First-principles data

CH2OH* on p-cymene-precovered Ru(0001) (0.6 cymene/nm²), 1.59 nm² cell, cymene: p-cymene
functional: rev-vdW-DF2
adsorbate net charge from Bader charge analysis: -0.30 e
adsorbate-induced work function change: -0.19 eV
highest harmonic wavenumber of the adsorbate: 3451 cm⁻¹